Relaxed structures from a DFT study of the reaction S (adatom) + Si (top layer) → S (top layer) + Si (adatom) (an adatom's exchange into the top layer) on clean Si0.5Ge0.5(001)-2×1, strained to the lattice of Si (−2.0%)

They can include metastable forms and reference structures, such as a clean host or a free molecule. Learned potentials proposed many of the starting structures, and made any amorphous part.

A slab (Ge55H32SSi57), relaxed in r2SCAN+rVV10 with the first 64 atoms held:
145
Lattice="15.3748 0 0 0 15.3748 0 0 0 25" pbc="T T F"
H 1.922 0.803 6.033
H 5.766 0.766 6
H 9.609 0.803 6.033
H 13.453 0.766 6
H 1.922 3.04 6.033
H 9.609 3.04 6.033
H 5.766 3.078 6
H 13.453 3.078 6
H 1.922 4.647 6.033
H 5.766 4.647 6.033
H 9.609 4.61 6
H 13.453 4.61 6
H 1.922 6.884 6.033
H 5.766 6.884 6.033
H 9.609 6.921 6
H 13.453 6.921 6
H 1.922 8.453 6
H 5.766 8.453 6
H 9.609 8.453 6
H 13.453 8.491 6.033
H 13.453 10.728 6.033
H 1.922 10.765 6
H 5.766 10.765 6
H 9.609 10.765 6
H 1.922 12.335 6.033
H 5.766 12.335 6.033
H 9.609 12.297 6
H 13.453 12.335 6.033
H 1.922 14.571 6.033
H 5.766 14.571 6.033
H 9.609 14.609 6
H 13.453 14.571 6.033
Si 1.922 1.922 7.018
Ge 5.766 1.922 7.018
Si 9.609 1.922 7.018
Ge 13.453 1.922 7.018
Si 1.922 5.766 7.018
Si 5.766 5.766 7.018
Ge 9.609 5.766 7.018
Ge 13.453 5.766 7.018
Ge 1.922 9.609 7.018
Ge 5.766 9.609 7.018
Ge 9.609 9.609 7.018
Si 13.453 9.609 7.018
Si 1.922 13.453 7.018
Si 5.766 13.453 7.018
Ge 9.609 13.453 7.018
Si 13.453 13.453 7.018
Si 0 1.922 8.424
Ge 3.844 1.922 8.424
Si 7.687 1.922 8.424
Ge 11.531 1.922 8.424
Ge 0 5.766 8.424
Si 3.844 5.766 8.424
Ge 7.687 5.766 8.424
Ge 11.531 5.766 8.424
Ge 0 9.609 8.424
Si 3.844 9.609 8.424
Si 7.687 9.609 8.424
Si 11.531 9.609 8.424
Ge 0 13.453 8.424
Ge 3.844 13.453 8.424
Si 7.687 13.453 8.424
Si 11.531 13.453 8.424
Si 15.306 0.026 9.818
Ge 15.327 3.812 9.842
Si 3.897 3.868 9.794
Ge 3.82 7.681 9.805
Ge 7.653 7.708 9.835
Ge 11.573 7.696 9.817
Si 15.357 7.68 9.818
Si 0.004 11.535 9.81
Ge 3.871 11.512 9.822
Si 7.695 11.537 9.762
Si 11.589 11.549 9.753
Si 7.666 15.37 9.808
Ge 7.682 3.833 9.86
Si 11.581 3.86 9.857
Ge 11.513 15.334 9.888
Ge 3.838 15.368 9.885
Si 9.65 11.632 11.017
Si 1.841 0.026 11.146
Ge 1.974 3.806 11.142
Si 1.875 7.719 11.142
Si 9.625 7.718 11.104
Si 1.913 11.512 11.121
Si 9.526 15.329 11.224
Ge 5.751 3.833 11.338
Si 13.439 3.802 11.312
Ge 9.655 3.873 11.257
Ge 5.717 7.677 11.317
Ge 13.489 7.691 11.309
Ge 13.485 11.549 11.259
Ge 5.818 11.56 11.269
Ge 5.794 15.335 11.349
Si 13.449 15.36 11.308
Si 9.727 9.692 12.231
Si 1.911 1.892 12.528
Ge 1.907 5.784 12.52
Si 1.923 9.629 12.473
Ge 1.895 13.448 12.496
Si 9.573 1.886 12.551
Si 9.529 13.383 12.578
Si 13.423 1.896 12.699
Ge 9.565 5.94 12.686
Ge 5.706 9.632 12.725
Si 13.527 9.625 12.694
Si 13.465 13.462 12.723
Ge 5.709 1.9 12.828
Ge 13.5 5.718 12.778
Ge 5.732 5.768 12.836
Ge 5.825 13.407 12.883
Si 7.902 9.672 13.594
Ge 11.473 9.684 13.883
Ge 0.025 1.845 14.05
Si 0.109 9.536 13.993
Si 3.691 9.707 14.048
Ge 11.464 13.184 14.034
Ge 11.442 1.949 14.065
Si 3.672 1.987 14.089
Si 0.103 5.897 14.117
Si 3.734 13.266 14.077
Si 0.031 13.553 14.065
Ge 7.765 1.727 14.152
Ge 3.728 5.631 14.211
Ge 11.546 5.569 14.262
Ge 7.666 5.938 14.345
Si 7.831 13.308 14.26
Si 2.799 7.702 14.817
Si 10.693 7.667 14.779
Si 0.944 11.554 14.78
Si 0.947 3.867 14.851
Ge 10.541 15.232 14.889
Ge 2.842 15.296 14.888
Ge 8.687 3.815 15.031
Si 8.399 8.111 15.212
Si 8.571 11.177 15.218
Si 0.569 7.758 15.514
Si 8.275 15.224 15.626
Si 10.991 3.714 15.667
Ge 11.009 11.359 15.698
Ge 3.215 11.488 15.672
Ge 0.46 15.348 15.692
Ge 3.203 3.738 15.755
S 7.941 9.585 16.766

A slab (Ge55H32SSi57), relaxed in r2SCAN+rVV10 with the first 64 atoms held:
145
Lattice="15.3748 0 0 0 15.3748 0 0 0 25" pbc="T T F"
H 1.922 0.803 6.033
H 5.766 0.766 6
H 9.609 0.803 6.033
H 13.453 0.766 6
H 1.922 3.04 6.033
H 9.609 3.04 6.033
H 5.766 3.078 6
H 13.453 3.078 6
H 1.922 4.647 6.033
H 5.766 4.647 6.033
H 9.609 4.61 6
H 13.453 4.61 6
H 1.922 6.884 6.033
H 5.766 6.884 6.033
H 9.609 6.921 6
H 13.453 6.921 6
H 1.922 8.453 6
H 5.766 8.453 6
H 9.609 8.453 6
H 13.453 8.491 6.033
H 13.453 10.728 6.033
H 1.922 10.765 6
H 5.766 10.765 6
H 9.609 10.765 6
H 1.922 12.335 6.033
H 5.766 12.335 6.033
H 9.609 12.297 6
H 13.453 12.335 6.033
H 1.922 14.571 6.033
H 5.766 14.571 6.033
H 9.609 14.609 6
H 13.453 14.571 6.033
Si 1.922 1.922 7.018
Ge 5.766 1.922 7.018
Si 9.609 1.922 7.018
Ge 13.453 1.922 7.018
Si 1.922 5.766 7.018
Si 5.766 5.766 7.018
Ge 9.609 5.766 7.018
Ge 13.453 5.766 7.018
Ge 1.922 9.609 7.018
Ge 5.766 9.609 7.018
Ge 9.609 9.609 7.018
Si 13.453 9.609 7.018
Si 1.922 13.453 7.018
Si 5.766 13.453 7.018
Ge 9.609 13.453 7.018
Si 13.453 13.453 7.018
Si 0 1.922 8.424
Ge 3.844 1.922 8.424
Si 7.687 1.922 8.424
Ge 11.531 1.922 8.424
Ge 0 5.766 8.424
Si 3.844 5.766 8.424
Ge 7.687 5.766 8.424
Ge 11.531 5.766 8.424
Ge 0 9.609 8.424
Si 3.844 9.609 8.424
Si 7.687 9.609 8.424
Si 11.531 9.609 8.424
Ge 0 13.453 8.424
Ge 3.844 13.453 8.424
Si 7.687 13.453 8.424
Si 11.531 13.453 8.424
Si 7.667 0.001 9.789
Si 15.321 0.029 9.817
Ge 7.675 3.818 9.834
Si 11.604 3.842 9.821
Ge 15.327 3.81 9.834
Si 3.891 3.867 9.789
Ge 3.826 7.689 9.824
Si 15.364 7.686 9.832
Ge 3.883 11.502 9.836
Si 7.697 11.53 9.766
Si 11.558 11.535 9.771
Si 15.371 11.533 9.81
Ge 7.649 7.715 9.853
Ge 11.532 7.718 9.851
Ge 11.551 15.343 9.862
Ge 3.829 15.373 9.872
Ge 1.965 3.803 11.132
Si 1.907 11.498 11.116
Si 9.622 11.541 11.071
Si 9.56 15.356 11.149
Si 1.849 0.022 11.156
Ge 9.675 3.811 11.158
Si 1.88 7.707 11.174
Si 9.585 7.737 11.186
Si 13.47 0.002 11.306
Si 13.442 3.811 11.296
Ge 5.752 3.851 11.316
Ge 13.482 7.709 11.315
Ge 5.845 11.524 11.296
Ge 13.466 11.554 11.257
Ge 5.786 15.372 11.312
Ge 5.724 7.706 11.359
Si 1.927 1.894 12.528
Si 9.602 1.874 12.509
Ge 1.953 5.753 12.531
Ge 9.628 5.793 12.549
Si 1.945 9.633 12.491
Si 9.605 9.674 12.466
Ge 1.915 13.433 12.49
Si 9.592 13.421 12.452
Si 13.443 1.916 12.694
Si 13.468 9.647 12.717
Si 13.5 13.474 12.712
Ge 5.72 1.924 12.806
Ge 13.466 5.726 12.759
Ge 5.751 5.763 12.831
Ge 5.764 9.641 12.844
Ge 5.794 13.442 12.805
Si 0.079 9.667 13.973
Ge 11.459 9.712 14.017
Ge 11.47 13.296 13.984
Ge 0.045 1.842 14.052
Ge 7.793 1.794 14.099
Si 3.695 2.026 14.089
Ge 11.466 2.045 14.053
Si 0.083 5.76 14.083
Si 7.844 9.557 14.059
Si 3.69 9.754 14.069
Si 3.75 13.301 14.077
Si 7.842 13.547 14.06
Si 0.057 13.568 14.072
Ge 3.737 5.642 14.198
Ge 11.49 5.634 14.201
Ge 7.778 5.94 14.184
Si 10.549 7.692 14.824
Si 1.015 11.61 14.823
Si 8.732 11.553 14.82
Si 1.023 3.815 14.892
Ge 2.859 15.336 14.872
Ge 10.549 15.342 14.86
Ge 8.722 3.859 14.983
Si 0.797 7.741 15.07
Si 3.108 7.744 15.112
Si 8.35 7.816 15.6
Si 8.267 15.311 15.599
Si 11.028 3.788 15.686
Ge 3.28 11.531 15.702
Ge 11.014 11.523 15.702
Ge 0.483 15.358 15.692
Ge 3.279 3.761 15.786
S 1.889 7.813 16.925

A slab (Ge55H32SSi57), relaxed in r2SCAN+rVV10 with the first 64 atoms held:
145
Lattice="15.3748 0 0 0 15.3748 0 0 0 25" pbc="T T F"
H 1.922 0.803 6.033
H 5.766 0.766 6
H 9.609 0.803 6.033
H 13.453 0.766 6
H 1.922 3.04 6.033
H 9.609 3.04 6.033
H 5.766 3.078 6
H 13.453 3.078 6
H 1.922 4.647 6.033
H 5.766 4.647 6.033
H 9.609 4.61 6
H 13.453 4.61 6
H 1.922 6.884 6.033
H 5.766 6.884 6.033
H 9.609 6.921 6
H 13.453 6.921 6
H 1.922 8.453 6
H 5.766 8.453 6
H 9.609 8.453 6
H 13.453 8.491 6.033
H 13.453 10.728 6.033
H 1.922 10.765 6
H 5.766 10.765 6
H 9.609 10.765 6
H 1.922 12.335 6.033
H 5.766 12.335 6.033
H 9.609 12.297 6
H 13.453 12.335 6.033
H 1.922 14.571 6.033
H 5.766 14.571 6.033
H 9.609 14.609 6
H 13.453 14.571 6.033
Si 1.922 1.922 7.018
Ge 5.766 1.922 7.018
Si 9.609 1.922 7.018
Ge 13.453 1.922 7.018
Si 1.922 5.766 7.018
Si 5.766 5.766 7.018
Ge 9.609 5.766 7.018
Ge 13.453 5.766 7.018
Ge 1.922 9.609 7.018
Ge 5.766 9.609 7.018
Ge 9.609 9.609 7.018
Si 13.453 9.609 7.018
Si 1.922 13.453 7.018
Si 5.766 13.453 7.018
Ge 9.609 13.453 7.018
Si 13.453 13.453 7.018
Si 0 1.922 8.424
Ge 3.844 1.922 8.424
Si 7.687 1.922 8.424
Ge 11.531 1.922 8.424
Ge 0 5.766 8.424
Si 3.844 5.766 8.424
Ge 7.687 5.766 8.424
Ge 11.531 5.766 8.424
Ge 0 9.609 8.424
Si 3.844 9.609 8.424
Si 7.687 9.609 8.424
Si 11.531 9.609 8.424
Ge 0 13.453 8.424
Ge 3.844 13.453 8.424
Si 7.687 13.453 8.424
Si 11.531 13.453 8.424
Si 7.673 0.002 9.788
Si 15.336 0.027 9.832
Ge 7.673 3.82 9.838
Si 11.617 3.847 9.835
Ge 15.322 3.812 9.839
Si 3.883 3.874 9.803
Ge 3.84 7.686 9.806
Ge 7.668 7.715 9.84
Ge 11.509 7.709 9.831
Si 15.344 7.687 9.804
Si 0 11.533 9.814
Ge 3.877 11.501 9.842
Si 7.689 11.526 9.773
Si 11.543 11.542 9.759
Ge 11.571 15.338 9.875
Ge 3.82 15.372 9.884
Si 1.875 7.726 11.105
Si 1.909 11.531 11.137
Si 9.618 11.538 11.072
Si 9.569 15.354 11.148
Si 1.851 0.001 11.201
Ge 1.952 3.794 11.16
Ge 9.676 3.808 11.158
Si 9.587 7.739 11.194
Ge 13.448 11.584 11.226
Ge 5.745 3.847 11.332
Si 13.46 3.823 11.332
Ge 5.747 7.712 11.324
Ge 13.455 7.686 11.264
Ge 5.833 11.521 11.311
Ge 5.79 15.371 11.306
Si 13.495 15.355 11.335
Si 1.962 9.617 12.439
Si 9.607 1.872 12.511
Ge 1.881 5.808 12.48
Ge 9.642 5.789 12.546
Si 9.617 9.675 12.477
Si 9.594 13.42 12.451
Si 1.923 1.892 12.567
Si 13.425 9.637 12.593
Ge 1.87 13.424 12.566
Si 13.455 1.907 12.709
Ge 5.719 1.916 12.818
Ge 5.796 5.798 12.815
Ge 13.497 5.769 12.793
Ge 5.779 9.604 12.842
Ge 5.789 13.449 12.804
Si 13.539 13.446 12.765
Si 0.045 9.614 13.769
Si 3.667 9.694 14.015
Ge 11.497 9.717 14.013
Ge 11.475 13.289 13.978
Ge 0.037 1.807 14.099
Ge 7.798 1.783 14.103
Si 3.7 2.025 14.113
Ge 11.47 2.042 14.057
Ge 3.693 5.668 14.058
Si 0.133 5.868 14.14
Si 7.854 9.547 14.068
Si 3.76 13.259 14.08
Si 7.841 13.537 14.052
Ge 11.499 5.646 14.198
Ge 7.807 5.94 14.2
Si 0.088 13.383 14.181
Si 10.576 7.71 14.83
Si 8.736 11.548 14.821
Si 0.994 3.832 14.877
Ge 2.871 15.302 14.921
Ge 10.553 15.334 14.859
Ge 8.734 3.845 14.988
S 3.187 7.772 15.177
Si 0.876 7.878 15.214
Si 0.894 11.367 15.211
Si 8.377 7.82 15.614
Si 8.27 15.297 15.597
Ge 3.254 3.846 15.741
Si 11.043 3.793 15.684
Ge 3.318 11.436 15.67
Ge 11.029 11.519 15.699
Ge 0.497 15.286 15.715
Si 15.009 9.609 16.153
